DFT results

At the r2SCAN on HSE06 geometries level, the (V_Si–H_i) defect complex in alpha-quartz silicon(IV) oxide (charge -2, spin 1/2, about C1 symmetry, nucleus: O with 2 Si at 1.58 to 1.87 Å, 2.3 Å from the atom with the most spin) (remark: in a test radical the isotropic part was over 25% off the all-electron value) shows a ¹⁷O isotropic hyperfine coupling constant of -66.9 MHz and an axial component of the ¹⁷O hyperfine tensor, (A∥ − A_iso)/2 of -14.1 MHz.